Computed values

low-cristobalite SiO₂(101) (NH₂ coverage: 4.9 nm⁻²), band of the symmetric N-H stretch of weakly hydrogen-bonded NH2 bonded to Si (the lower in wavenumber of 2 such; 4 modes per cell) at the reacting site before the step N-H* + HfCl4 → N-HfCl3* + HCl, A_cell = 1.6 nm² by rev-vdW-DF2 (remark: such values missed their lab check in r2SCAN+rVV10; one of several forms of this termination) => harmonic wavenumber (intensity-weighted mean) 3306 cm-1
Si(110) covered with hydrogen except at the reacting site, band of the Si-H stretch of SiH3 bonded to Si (2 modes per cell) at the reacting site after the step Si2H6(g) → Si2H5* + H* (at two bonded surface atoms (bare Ge and bare Ge)), A_cell = 1.3 nm² by rev-vdW-DF2 (remark: the product may have lower forms) => harmonic wavenumber (intensity-weighted mean) 2137 cm-1